| formula | system | functional | remark | transition level above valence band of In0.5Ga0.5As (+1/0) [eV] | transition level above valence band of In0.5Ga0.5As (+1/-1) [eV] | transition level above valence band of In0.5Ga0.5As (0/-1) [eV] |
|---|---|---|---|---|---|---|
| As dangling bond (backed by one As, one Ga and one In) with added O near the interface of Al2O3 on As-terminated In0.5Ga0.5As(001) | 0.9 Å inside the In0.5Ga0.5As from interface 1, where its top As-terminated (001) surface meets Al2O3 | hybrid DFT (HSE06) | one site in one model; one charge is only metastable; a lower structure may be missing; the passivant also bonds to other atoms; this method missed its lab check | -0.14 | -0.54 | -0.94 |